Simulation summary

Calculations on an I-on-Se substitution (I_{Se}) in rock-salt PbSe with HSE06 hybrid DFT yield a minimum I–Pb interatomic distance in charge state +1 of 3.29 Å and a Δr(I) from the lattice site, q = +1 of 0.00 Å.